Calculated properties

vdW-DF-cx predicts that rhombohedral PbLaBiZrO6 (space group R3, rhombohedral) (remark: doubtful: it includes the strain energy of another functional's geometry) has a formation energy per atom of -2.52 eV atom⁻¹.
DFT-PBEsol gives orthorhombic Sc3RhIr2Ge3 (space group Amm2, orthorhombic) a formation energy per atom of -1.01 eV atom⁻¹.
vdW-DF2 predicts that orthorhombic Co2Ni (space group Pnma, orthorhombic) (remark: doubtful: it includes the strain energy of another functional's geometry) has a formation energy per atom of 0.06 eV atom⁻¹.
DFT-PBEsol predicts that Cd4OS3 (space group Pmn21) has a formation energy per atom of -0.71 eV atom⁻¹.
SCAN+rVV10 gives rhombohedral Ga6PAs5 (space group R3, rhombohedral) (remark: doubtful: it includes the strain energy of another functional's geometry) a formation energy per atom of -0.36 eV atom⁻¹.
DFT-PBEsol predicts that cubic MnPt2Ga (space group Fm-3m, cubic) has a formation energy per atom of -0.44 eV atom⁻¹.
DFT-PBEsol gives MgTi2TaO6 (space group R3) a formation energy per atom of -2.79 eV atom⁻¹.
DFT-PBEsol gives tetragonal AgCu3Al3 (space group I4mm, tetragonal) a formation energy per atom of -0.13 eV atom⁻¹.
SCAN+rVV10 predicts that tetragonal Ti4AuAl3 (space group P4/mmm, tetragonal) (remark: doubtful: it includes the strain energy of another functional's geometry) has a formation energy per atom of -0.49 eV atom⁻¹.
DFT (LDA) predicts that orthorhombic MgIr2O6 (space group Cmmm, orthorhombic) (remark: doubtful: it includes the strain energy of another functional's geometry) has a formation energy per atom of -1.56 eV atom⁻¹.
DFT (LDA) gives trigonal NbMoCo8Al2 (space group P3m1, trigonal) (remark: doubtful: it includes the strain energy of another functional's geometry) a formation energy per atom of -0.23 eV atom⁻¹.
vdW-DF-C09 predicts that Ni2Pd4Co3In3 (space group P3m1) (remark: doubtful: it includes the strain energy of another functional's geometry) has a formation energy per atom of 0.00 eV atom⁻¹.
DFT-HSE06 predicts that orthorhombic CsMg2Hg2As3 (space group Pmmm, orthorhombic) (remark: doubtful: it includes the strain energy of another functional's geometry) has a formation energy per atom of -0.45 eV atom⁻¹.
DFT (LDA) predicts that orthorhombic Cs2Ag2HfSe4 (space group C222, orthorhombic) (remark: doubtful: it includes the strain energy of another functional's geometry) has a formation energy per atom of -0.97 eV atom⁻¹.
MACE-MPA-0 (machine-learned potential) predicts that trigonal SnPd2Te3Se3 (space group P3m1, trigonal) (remark: doubtful: it includes the strain energy of another functional's geometry) has a formation energy per atom of -0.28 eV atom⁻¹.
SevenNet-0 (machine-learned potential) predicts that monoclinic Na2PbGe2Te4 (space group C2/m, monoclinic) has a formation energy per atom of -0.43 eV atom⁻¹.